crystal; space group; functional; ⟨d⟩ from the P site to its 2 NNs [Å]
Zn2MgCa3N2P2; Pm, #6; DFT-r2SCAN; 2.317